Relaxed structures from a DFT study of these cases:
- an As vacancy with added NH near the interface of Al2O3 on cation-terminated In0.5Ga0.5As(001)
- an As vacancy near the interface of Al2O3 on cation-terminated In0.5Ga0.5As(001)

They can include metastable forms and reference structures, such as a clean host or a free molecule. Learned potentials proposed many of the starting structures, and made any amorphous part.

A periodic cell (Al58As47Ga28H3In28NO98, charge +1), relaxed in HSE06:
263
Lattice="11.849 0 0 0 11.7451 0 0.4268 0.5867 31.418" pbc="T T T"
In 6.494 5.651 0.02
In 0.504 0.105 0.076
Ga 9.074 3.143 0.075
O 7.878 10.591 0.135
Ga 2.666 3.315 0.242
In 11.417 6.609 0.272
In 6.146 0.048 0.48
Ga 2.918 9.154 0.828
Ga 8.971 9.27 0.851
As 4.399 4.727 1.531
As 7.658 1.809 1.663
As 10.263 4.703 1.654
As 1.697 1.669 1.837
As 1.549 7.464 1.823
As 7.532 7.461 1.757
As 10.567 10.767 1.881
As 4.433 10.603 2.008
In 0.057 3.218 3.124
In 5.944 3.26 3.09
Ga 9.042 0.362 3.223
Ga 3.113 6.077 3.19
Ga 8.897 6.066 3.245
In 6.009 8.953 3.3
In 0.098 9.108 3.321
Ga 3.027 0.332 3.4
As 1.7 4.627 4.644
As 7.654 10.531 4.63
As 4.488 1.782 4.727
As 10.335 1.83 4.722
As 7.538 4.62 4.705
As 4.352 7.574 4.744
As 10.318 7.563 4.682
As 1.699 10.534 4.804
In 6.064 0.233 6.143
In 0.112 6.119 6.127
Ga 8.977 9.064 6.141
In 11.909 0.3 6.17
Ga 3.058 3.2 6.164
Ga 8.945 3.22 6.193
In 5.991 6.121 6.18
Ga 3.045 9.061 6.238
As 1.69 1.735 7.644
As 10.349 4.676 7.634
As 7.594 7.613 7.629
As 4.451 10.534 7.645
As 10.331 10.539 7.627
As 7.618 1.714 7.659
As 4.414 4.647 7.658
As 1.664 7.583 7.668
Ga 3.065 0.249 9.087
Ga 8.989 0.251 9.119
In 6.023 3.185 9.12
In 11.931 3.196 9.11
Ga 3.04 6.101 9.103
Ga 8.978 6.149 9.08
In 6.006 9.056 9.132
In 11.914 9.081 9.107
As 4.429 1.703 10.58
As 10.372 1.711 10.609
As 1.674 4.661 10.595
As 7.634 4.673 10.578
As 4.417 7.537 10.582
As 10.335 7.593 10.578
As 1.678 10.545 10.572
As 7.606 10.534 10.587
Ga 3.055 3.168 12.011
Ga 9.019 3.22 12.044
Ga 2.999 8.992 11.98
Ga 8.957 9.052 12.03
In 6.055 0.283 12.062
In 11.994 0.281 12.103
In 6.028 6.101 12.078
In 11.935 6.142 12.056
As 4.382 10.465 13.37
As 7.626 1.82 13.524
As 4.402 4.592 13.523
As 7.637 7.557 13.544
As 10.368 10.496 13.469
As 1.72 1.812 13.607
As 10.391 4.678 13.583
As 1.615 7.628 13.577
Ga 9.103 0.345 14.84
Ga 3.044 11.869 14.846
Ga 2.931 6.011 14.893
In 5.942 9.041 14.862
In 5.998 3.214 15.08
In 0.216 3.385 15.144
Ga 9.05 6.148 15.071
In 11.708 8.941 15.095
N 1.857 4.779 16.118
As 7.656 10.591 16.136
H 2.545 4.03 16.242
As 4.698 1.248 16.319
As 1.558 10.57 16.31
As 4.422 7.434 16.35
As 10.457 1.696 16.505
As 7.688 4.571 16.542
As 10.447 7.324 16.737
Ga 2.913 8.949 17.511
Ga 8.842 8.994 17.502
In 6.427 6.468 17.767
In 0.367 0.424 18.033
Ga 8.933 2.892 18.034
In 1.744 5.637 18.058
O 1.538 7.697 18.148
In 6.541 11.918 18.065
Ga 3.472 1.855 18.21
O 7.342 8.206 18.394
O 1.656 2.055 18.585
O 7.937 1.518 18.933
O 4.391 3.254 19.01
O 3.342 9.868 18.961
H 9.668 3.779 19.074
O 8.769 10.187 19.071
O 3.375 5.904 19.452
O 4.052 0.803 19.664
O 0.841 4.61 19.65
Al 0.864 8.253 19.651
O 5.949 10.546 19.697
Al 4.663 4.752 19.802
O 6.059 5.839 19.763
O 11.31 9.241 19.801
Al 7.277 9.351 19.763
O 11.669 11.702 19.971
Al 1.223 2.917 20.071
Al 10.166 10.66 20.127
Al 4.147 10.822 20.108
O 11.82 7.029 20.609
Al 4.433 2.252 20.741
Al 8.037 1.471 20.764
O 11.523 2.514 20.789
O 2.238 8.274 20.8
O 6.306 2.191 20.93
Al 3.128 6.802 20.959
O 9.608 0.524 21.104
O 2.64 2.937 21.127
Al 0.47 5.487 21.157
O 7.175 8.245 21.187
Al 6.229 6.713 21.332
O 4.795 4.024 21.419
Al 10.898 8.4 21.431
O 8.594 3.102 21.5
O 9.512 9.622 21.453
Al 11.463 0.841 21.623
O 3.25 10.59 21.735
Al 10.328 3.273 21.918
Al 6.786 3.675 21.943
O 2.136 5.635 21.895
O 4.572 6.917 21.908
O 7.403 11.931 21.951
O 10.963 4.922 22.147
O 4.369 1.122 22.226
O 6.964 5.449 22.34
Al 2.166 9.243 22.317
O 1.293 0.922 22.371
Al 3.067 4.107 22.459
O 9.83 7.415 22.474
Al 8.429 8.598 22.531
O 0.344 9.094 22.478
Al 6.048 1.054 22.673
Al 9.026 11.487 22.81
Al 2.889 12.027 22.844
O 10.9 11.448 23.004
O 11.058 2.328 23.222
O 6.57 2.685 23.381
Al 10.29 6.03 23.444
O 2.868 8.093 23.519
O 1.618 3.771 23.604
O 4.163 4.782 23.697
O 8.557 9.984 23.704
Al 1.09 2.062 23.777
Al 3.804 6.578 23.823
Al 11.863 10.26 23.798
O 8.899 1.177 23.946
O 7.586 7.713 23.851
Al 7.293 6.007 24.036
O 1.86 10.368 23.971
O 8.969 5.193 24.217
O 6.245 0.456 24.415
O 2.823 1.288 24.352
O 11.751 6.369 24.397
Al 7.402 1.772 24.62
Al 1.182 5.13 24.726
O 5.288 6.844 24.71
Al 10.348 1.71 24.908
Al 2.429 8.982 24.996
Al 8.188 8.959 25.124
O 12.123 1.472 25.219
Al 5.062 4.654 25.233
O 6.817 4.805 25.23
O 2.624 5.985 25.218
O 11.059 9.588 25.206
O 6.382 9.568 25.417
O 9.492 7.598 25.546
Al 8.567 4.169 25.71
Al 11.415 7.797 25.675
O 10.277 3.395 25.771
Al 3.717 1.476 25.886
Al 5.421 8.178 25.889
Al 6.122 11.241 25.904
O 4.642 3.042 25.957
O 7.88 2.548 26.059
O 1.272 8.342 26.13
O 3.742 8.783 26.126
O 9.778 0.534 26.288
O 1.056 4.336 26.304
O 4.613 11.839 26.554
O 8.627 9.733 26.695
Al 10.317 10.536 26.686
Al 0.763 1.078 26.833
O 4.539 5.38 26.871
Al 2.636 5.136 27.01
O 11.166 6.603 27.032
O 12.119 11.204 27.042
O 2.417 1.51 27.121
Al 11.443 3.696 27.096
Al 9.4 6.687 27.052
O 6.612 7.485 27.058
O 8.74 5.082 27.243
O 6.983 12.091 27.238
Al 8.495 1.324 27.395
Al 2.624 8.138 27.526
Al 4.863 3.693 27.726
O 11.574 2.095 27.864
O 1.941 6.502 27.944
Al 7.665 8.868 28.033
Al 5.62 6.357 28.095
O 3.116 3.843 28.195
O 10.855 9.478 28.195
O 4.2 7.608 28.317
O 6.269 4.649 28.443
Al 12.137 6.243 28.433
O 6.093 9.718 28.429
Al 5.442 12.162 28.376
O 4.924 2.134 28.477
O 8.768 2.719 28.526
O 8.889 7.495 28.465
O 1.999 9.559 28.631
Al 0.401 10.433 28.591
Al 8.007 4.263 28.714
O 11.782 4.53 28.68
Al 3.095 1.983 28.759
O 9.268 12.11 28.854
O 3.738 11.933 29.146
Al 10.641 1.398 29.244
Al 5.206 8.578 29.393
Al 10.021 8.506 29.452
O 8.477 9.546 29.498
O 6.163 7.115 29.733
O 11.473 7.22 29.67
Al 3.05 10.492 29.734
O 11.808 11.776 29.711
Al 8.095 11.195 29.792
O 1.728 2.152 29.911
O 6.533 12.051 29.85
Al 0.649 3.559 30.023
O 8.302 4.776 30.437
O 4.184 9.377 30.548
O 10.898 2.699 30.55
H 4.13 3.259 30.679
O 1.5 4.659 31.076
O 10.448 8.799 31.182
O 2.158 10.774 31.219

A periodic cell (Al58As47Ga28H3In28NO98, charge +1), relaxed in HSE06:
263
Lattice="11.849 0 0 0 11.7451 0 0.4268 0.5867 31.418" pbc="T T T"
In 6.492 5.644 0.022
In 0.48 0.124 0.058
Ga 9.075 3.15 0.084
O 7.861 10.595 0.128
Ga 2.65 3.319 0.237
In 11.416 6.607 0.27
In 6.135 0.056 0.473
Ga 2.903 9.169 0.827
Ga 8.958 9.274 0.838
As 4.391 4.724 1.534
As 7.65 1.809 1.665
As 10.257 4.708 1.662
As 1.683 1.669 1.832
As 1.542 7.47 1.822
As 7.526 7.46 1.756
As 10.553 10.77 1.876
As 4.427 10.608 2.008
In 0.046 3.213 3.124
In 5.933 3.255 3.091
Ga 9.029 0.357 3.223
Ga 3.1 6.076 3.187
Ga 8.886 6.064 3.248
In 5.998 8.949 3.294
In 0.081 9.108 3.315
Ga 3.013 0.331 3.395
As 1.688 4.622 4.645
As 7.643 10.522 4.632
As 4.475 1.776 4.728
As 10.324 1.822 4.723
As 7.528 4.613 4.707
As 4.343 7.569 4.743
As 10.31 7.557 4.684
As 1.688 10.527 4.801
In 6.048 0.219 6.141
In 0.096 6.108 6.13
Ga 8.964 9.051 6.14
In 11.897 0.29 6.167
Ga 3.044 3.191 6.162
Ga 8.931 3.206 6.194
In 5.977 6.11 6.178
Ga 3.032 9.052 6.236
As 1.679 1.722 7.645
As 10.332 4.661 7.64
As 7.582 7.598 7.631
As 4.44 10.519 7.649
As 10.322 10.523 7.625
As 7.605 1.695 7.661
As 4.4 4.635 7.658
As 1.656 7.568 7.669
Ga 3.053 0.235 9.089
Ga 8.976 0.224 9.116
In 6.005 3.166 9.114
In 11.919 3.179 9.109
Ga 3.029 6.084 9.107
Ga 8.953 6.125 9.086
In 5.995 9.036 9.134
In 11.905 9.063 9.104
As 4.418 1.687 10.584
As 10.36 1.68 10.602
As 1.66 4.644 10.599
As 7.599 4.652 10.589
As 4.415 7.511 10.591
As 10.32 7.573 10.572
As 1.673 10.52 10.572
As 7.597 10.508 10.595
Ga 3.044 3.153 12.015
Ga 8.986 3.175 12.022
Ga 3.006 8.975 11.981
Ga 8.945 9.013 12.033
In 6.043 0.26 12.064
In 11.983 0.252 12.095
In 5.993 6.064 12.117
In 11.913 6.127 12.05
As 4.394 10.434 13.382
As 7.61 1.791 13.535
As 10.377 4.613 13.541
As 10.348 10.47 13.467
As 1.722 1.769 13.59
As 4.343 4.575 13.573
As 7.634 7.52 13.569
As 1.621 7.594 13.564
Ga 3.054 11.848 14.848
Ga 9.093 0.317 14.852
In 5.917 8.982 14.896
Ga 2.842 5.97 14.974
Ga 8.988 5.996 15.03
In 5.968 3.184 15.084
In 0.209 3.332 15.093
In 11.793 8.986 15.051
N 1.591 4.856 16.113
As 7.668 10.535 16.151
As 4.698 1.224 16.333
As 1.585 10.576 16.337
As 4.391 7.405 16.381
As 10.45 1.674 16.49
H 2.24 4.222 16.584
As 7.635 4.553 16.57
As 10.423 7.311 16.621
Ga 2.902 8.913 17.554
Ga 8.849 8.989 17.584
In 0.656 5.892 17.775
In 6.38 6.466 17.82
In 0.38 0.45 18.044
Ga 8.928 2.874 18.018
In 6.54 11.907 18.069
Ga 3.475 1.903 18.211
O 1.464 7.784 18.172
O 7.362 8.187 18.44
O 1.646 2.12 18.529
O 7.939 1.513 18.927
O 4.437 3.262 19.011
H 9.692 3.78 19.022
O 3.277 9.9 18.98
O 8.762 10.196 19.102
O 3.429 5.986 19.475
O 0.728 4.715 19.563
O 4.03 0.825 19.661
Al 0.899 8.352 19.708
O 5.923 10.543 19.69
Al 4.619 4.796 19.793
O 6.098 5.817 19.799
O 11.304 9.303 19.825
Al 7.26 9.362 19.797
Al 1.202 3.033 19.989
O 11.671 11.755 19.976
Al 4.117 10.847 20.113
Al 10.166 10.713 20.154
O 11.805 7.096 20.595
Al 4.432 2.292 20.72
Al 8.037 1.5 20.766
O 11.532 2.573 20.758
O 2.254 8.316 20.848
O 6.308 2.203 20.925
Al 3.142 6.826 20.936
O 9.611 0.562 21.104
O 2.611 3.019 21.064
Al 0.468 5.548 21.125
O 7.159 8.266 21.215
O 4.795 4.04 21.417
Al 6.21 6.724 21.354
Al 10.887 8.448 21.447
O 8.595 3.139 21.474
O 9.497 9.669 21.478
Al 11.472 0.908 21.632
O 3.254 10.627 21.757
Al 10.331 3.32 21.889
Al 6.762 3.709 21.926
O 2.114 5.673 21.883
O 7.401 11.948 21.942
O 4.563 6.958 21.956
O 10.965 4.969 22.128
O 4.36 1.179 22.215
O 1.302 0.963 22.37
Al 3.056 4.151 22.433
O 6.961 5.471 22.357
Al 2.173 9.277 22.357
O 9.823 7.451 22.483
O 0.341 9.128 22.489
Al 8.416 8.624 22.553
Al 6.045 1.09 22.653
Al 9.024 11.504 22.811
Al 2.895 12.076 22.839
O 10.9 11.484 23.008
O 11.055 2.35 23.187
O 6.576 2.713 23.367
Al 10.299 6.058 23.439
O 1.618 3.801 23.598
O 2.867 8.13 23.557
O 4.152 4.816 23.686
O 8.545 10.01 23.724
Al 1.099 2.097 23.774
Al 3.812 6.616 23.804
Al 11.859 10.294 23.809
O 8.891 1.202 23.937
O 7.577 7.733 23.87
Al 7.313 6.021 24.04
O 1.85 10.397 23.994
O 8.982 5.216 24.218
O 6.234 0.484 24.4
O 2.824 1.322 24.351
O 11.755 6.398 24.399
Al 7.393 1.799 24.61
Al 1.19 5.158 24.722
O 5.272 6.851 24.744
Al 10.346 1.726 24.888
Al 2.423 9.018 25.026
Al 8.179 8.978 25.141
O 12.119 1.497 25.205
Al 5.054 4.72 25.229
O 6.821 4.828 25.234
O 2.631 6.003 25.232
O 11.053 9.609 25.21
O 6.371 9.588 25.43
O 9.487 7.618 25.556
Al 8.567 4.183 25.705
Al 11.414 7.818 25.68
O 10.273 3.407 25.756
Al 3.716 1.517 25.882
O 4.636 3.087 25.949
Al 5.41 8.197 25.91
Al 6.109 11.268 25.887
O 7.873 2.563 26.06
O 1.265 8.365 26.151
O 3.737 8.817 26.154
O 9.775 0.547 26.273
O 1.05 4.358 26.299
O 4.606 11.872 26.546
O 8.623 9.749 26.709
Al 10.313 10.553 26.689
Al 0.757 1.101 26.823
O 4.542 5.409 26.891
Al 2.635 5.159 27.008
O 11.166 6.617 27.032
O 12.114 11.227 27.041
O 2.411 1.537 27.114
Al 11.437 3.716 27.084
Al 9.401 6.697 27.054
O 6.611 7.505 27.073
O 8.752 5.086 27.244
O 6.973 12.107 27.227
Al 8.491 1.327 27.377
Al 2.62 8.158 27.543
Al 4.864 3.718 27.717
O 11.567 2.117 27.854
O 1.941 6.519 27.954
Al 7.667 8.874 28.044
Al 5.623 6.371 28.108
O 3.114 3.865 28.194
O 10.857 9.492 28.198
O 4.2 7.629 28.332
O 6.283 4.658 28.444
Al 12.136 6.255 28.43
Al 5.436 12.188 28.366
O 4.92 2.158 28.467
O 8.808 2.719 28.523
O 8.891 7.5 28.471
O 6.106 9.732 28.459
O 1.991 9.584 28.641
Al 0.393 10.462 28.593
Al 8.02 4.262 28.711
O 11.775 4.544 28.676
Al 3.09 2.01 28.751
O 9.252 12.106 28.834
O 3.736 11.955 29.142
Al 10.597 1.439 29.222
Al 5.206 8.592 29.409
Al 10.026 8.514 29.453
O 8.484 9.549 29.51
O 6.157 7.122 29.749
O 11.474 7.227 29.671
Al 3.048 10.517 29.735
O 11.781 11.809 29.704
Al 8.08 11.197 29.78
O 6.529 12.078 29.842
O 1.725 2.171 29.907
Al 0.639 3.572 30.015
O 8.302 4.771 30.439
O 10.889 2.715 30.551
O 4.177 9.399 30.555
H 4.123 3.27 30.678
O 1.485 4.67 31.079
O 10.448 8.8 31.189
O 2.15 10.798 31.219

A periodic cell (Al58As47Ga28H3In28NO98, charge -1), relaxed in HSE06:
263
Lattice="11.849 0 0 0 11.7451 0 0.4268 0.5867 31.418" pbc="T T T"
In 6.49 5.634 0.023
In 0.482 0.119 0.056
Ga 9.078 3.142 0.079
O 7.854 10.581 0.112
Ga 2.65 3.316 0.246
In 11.418 6.596 0.268
In 6.137 0.051 0.461
Ga 2.904 9.169 0.825
Ga 8.954 9.264 0.829
As 4.383 4.728 1.541
As 7.643 1.808 1.662
As 10.249 4.705 1.663
As 1.666 1.672 1.836
As 1.537 7.475 1.825
As 7.515 7.461 1.756
As 10.541 10.768 1.872
As 4.423 10.615 2.006
In 11.88 3.215 3.148
In 5.925 3.255 3.104
Ga 9.018 0.354 3.234
Ga 3.092 6.082 3.207
Ga 8.878 6.071 3.257
In 5.989 8.956 3.309
In 0.069 9.113 3.326
Ga 3.001 0.335 3.403
As 7.623 10.535 4.649
As 4.456 1.784 4.736
As 10.304 1.823 4.739
As 1.67 4.633 4.66
As 7.514 4.625 4.713
As 10.294 7.567 4.693
As 4.331 7.581 4.758
As 1.672 10.538 4.808
In 6.021 0.233 6.174
In 11.883 0.297 6.201
Ga 3.022 3.196 6.19
Ga 8.91 3.217 6.218
In 0.083 6.129 6.161
In 5.968 6.121 6.208
Ga 8.949 9.064 6.166
Ga 3.011 9.066 6.263
As 10.32 4.672 7.649
As 10.304 10.531 7.648
As 1.664 1.725 7.676
As 7.566 1.724 7.682
As 4.363 4.661 7.668
As 1.625 7.602 7.698
As 7.571 7.614 7.654
As 4.405 10.539 7.677
Ga 8.952 0.251 9.135
In 11.908 3.2 9.144
Ga 2.999 6.113 9.147
Ga 8.96 6.145 9.121
Ga 3.012 0.228 9.172
In 5.946 3.191 9.152
In 5.967 9.054 9.163
In 11.882 9.095 9.178
As 4.353 1.725 10.63
As 10.338 1.704 10.603
As 1.632 4.675 10.629
As 7.562 4.69 10.574
As 4.366 7.56 10.615
As 10.338 7.561 10.63
As 7.577 10.53 10.594
As 1.62 10.539 10.686
Ga 8.958 3.217 12.008
Ga 8.94 9.039 12.044
In 6.003 0.277 12.068
Ga 2.95 3.17 12.112
In 5.99 6.138 12.113
Ga 2.944 8.941 12.117
In 11.935 0.343 12.211
In 11.939 6.129 12.187
As 4.309 10.529 13.397
As 7.647 1.757 13.484
As 4.434 4.565 13.525
As 10.279 4.637 13.545
As 10.323 10.461 13.503
As 7.576 7.624 13.566
As 1.54 1.949 13.746
As 1.715 7.453 13.77
In 5.95 9.197 14.894
Ga 2.983 12.003 14.853
Ga 9.004 11.995 14.91
In 6.032 3.132 15.016
Ga 8.975 6.124 15.032
In 11.783 8.946 15.078
Ga 3.283 5.861 15.247
In 11.717 3.505 15.454
As 4.524 1.455 16.334
As 1.613 10.559 16.3
As 7.434 10.771 16.319
As 4.578 7.582 16.4
As 10.373 1.506 16.539
As 7.669 4.533 16.519
As 10.36 7.405 16.656
N 2.793 4.873 16.905
In 0.729 5.495 17.514
Ga 8.777 9.11 17.468
Ga 3.208 3.046 17.55
H 3.28 5.439 17.612
Ga 2.853 8.841 17.555
In 6.482 6.452 17.803
In 0.531 0.467 18.016
Ga 8.889 2.782 17.998
O 1.462 7.604 18.088
In 6.1 0.384 18.298
O 1.662 2.255 18.422
O 7.433 8.162 18.423
O 7.844 1.495 18.937
O 4.445 3.309 18.951
H 9.654 3.689 19.008
O 3.195 9.85 18.988
O 8.804 10.179 19.094
O 3.593 6.018 19.459
O 4.362 0.688 19.601
O 0.801 4.688 19.578
Al 0.889 8.206 19.612
O 5.901 10.358 19.729
Al 4.742 4.797 19.796
O 6.229 5.782 19.809
Al 7.313 9.325 19.763
O 11.365 9.26 19.813
O 11.721 11.736 19.935
Al 1.232 3.013 19.958
Al 4.143 10.741 20.098
Al 10.219 10.671 20.095
Al 4.418 2.219 20.561
O 11.8 7.05 20.618
Al 8.062 1.483 20.742
O 11.572 2.535 20.759
O 2.234 8.244 20.814
O 6.322 2.195 20.919
Al 3.196 6.807 20.912
O 2.653 2.947 21.02
O 9.649 0.542 21.078
Al 0.514 5.513 21.1
O 7.242 8.231 21.207
Al 6.276 6.716 21.344
O 4.824 4.013 21.389
Al 10.932 8.427 21.428
O 8.622 3.115 21.476
O 9.559 9.67 21.479
Al 11.507 0.859 21.574
O 3.25 10.588 21.744
Al 10.364 3.288 21.87
Al 6.772 3.693 21.904
O 2.183 5.632 21.853
O 4.617 6.953 21.945
O 7.426 11.949 21.932
O 11.008 4.933 22.12
O 4.35 1.18 22.177
Al 2.172 9.232 22.308
O 1.316 0.933 22.356
Al 3.122 4.094 22.379
O 6.991 5.45 22.362
O 9.862 7.439 22.491
Al 8.464 8.61 22.536
O 0.361 9.102 22.5
Al 6.041 1.103 22.59
Al 9.059 11.48 22.766
Al 2.918 12.056 22.807
O 10.933 11.48 23.002
O 11.079 2.36 23.204
O 6.588 2.709 23.354
Al 10.341 6.025 23.406
O 2.882 8.099 23.527
O 1.664 3.769 23.567
Al 1.107 2.075 23.745
O 4.186 4.792 23.659
Al 3.845 6.59 23.748
O 8.57 9.998 23.71
Al 11.886 10.282 23.798
O 8.918 1.171 23.923
O 7.601 7.72 23.866
Al 7.364 6.002 24.026
O 1.866 10.373 23.999
O 9.023 5.203 24.218
O 2.841 1.292 24.337
O 6.234 0.477 24.371
O 11.783 6.369 24.39
Al 7.415 1.774 24.565
Al 1.226 5.123 24.685
O 5.276 6.83 24.736
Al 10.37 1.708 24.861
Al 2.44 8.988 24.994
Al 8.2 8.97 25.121
O 12.142 1.484 25.197
Al 5.075 4.727 25.208
O 6.848 4.829 25.231
O 2.659 5.969 25.214
O 11.075 9.595 25.205
O 6.385 9.58 25.421
O 9.506 7.612 25.555
Al 8.585 4.162 25.693
Al 11.433 7.796 25.657
O 10.285 3.383 25.76
Al 3.731 1.51 25.855
O 4.646 3.089 25.938
Al 5.425 8.183 25.881
Al 6.12 11.268 25.856
O 7.884 2.539 26.027
O 1.286 8.34 26.134
O 3.752 8.799 26.137
O 9.798 0.532 26.267
O 1.068 4.339 26.276
O 4.625 11.872 26.539
O 8.637 9.738 26.698
Al 10.332 10.537 26.67
Al 0.777 1.088 26.808
O 4.558 5.405 26.885
Al 2.649 5.149 26.979
O 11.182 6.606 27.024
Al 9.418 6.685 27.043
O 12.133 11.216 27.038
O 2.43 1.529 27.1
Al 11.461 3.698 27.065
O 6.613 7.503 27.069
O 8.765 5.075 27.234
O 6.987 12.09 27.214
Al 8.504 1.316 27.351
Al 2.632 8.147 27.522
Al 4.874 3.713 27.698
O 11.59 2.103 27.85
O 1.957 6.505 27.939
Al 7.678 8.866 28.028
Al 5.627 6.366 28.099
O 3.124 3.858 28.179
O 10.871 9.482 28.194
O 4.204 7.625 28.333
Al 5.446 12.185 28.343
O 6.292 4.652 28.437
Al 12.153 6.244 28.419
O 4.932 2.155 28.459
O 8.807 2.709 28.503
O 8.902 7.488 28.46
O 6.124 9.724 28.468
O 2.003 9.573 28.633
Al 0.406 10.452 28.587
Al 3.102 2.006 28.734
Al 8.029 4.255 28.697
O 11.792 4.532 28.659
O 9.258 12.102 28.829
O 3.747 11.947 29.129
Al 10.609 1.426 29.208
Al 10.036 8.503 29.442
Al 5.215 8.584 29.406
O 8.499 9.541 29.495
O 6.159 7.11 29.747
O 11.488 7.214 29.665
Al 3.059 10.51 29.726
O 11.789 11.797 29.7
Al 8.079 11.188 29.761
O 6.532 12.076 29.829
O 1.739 2.162 29.898
Al 0.65 3.561 30.001
O 8.308 4.761 30.429
O 10.896 2.707 30.538
O 4.186 9.393 30.554
H 4.124 3.266 30.688
O 1.487 4.662 31.067
O 10.446 8.786 31.182
O 2.157 10.797 31.207
